DFT results

Crystal	System	Theory	Remark	Common logarithm of k_des in s⁻¹ for the molecularly adsorbed species leaving intact at 150 °C	Common logarithm of k_des in s⁻¹ for the molecularly adsorbed species leaving intact at 250 °C	Common logarithm of k_des in s⁻¹ for the molecularly adsorbed species leaving intact at 350 °C
(-111) facet of monoclinic HfO2 bearing 2.3 terminal and 2.3 bridging hydroxyl (OH) groups per square nanometer	bis(ethylcyclopentadienyl)ruthenium adsorbed on a full inhibitor layer of (dimethylamino)trimethylsilane (bound by SiMe3(NMe2) + H* → SiC3H9* + C2H7N; 3.1 per nm²), 1.31 nm² cell	transition-state theory on ωB97M-V//r2SCAN+rVV10	not checked against measurements; crowded by its periodic images; with estimated vibrations	10.4	11.9	12.9